SrCo2As2 (I4/mmm) by SCAN (remark: doubtful: it includes the strain energy of another functional's geometry) => ΔHf -0.62 eV per atom
TiMo2Sn (Ama2) by DFT-PBEsol => ΔHf -0.22 eV per atom
W3Zn2CdGe6 (Fmmm) by DFT-PBEsol => ΔHf 0.40 eV per atom
cesium strontium iodide (Cmcm) by DFT-HSE06 => ΔHf -1.92 eV per atom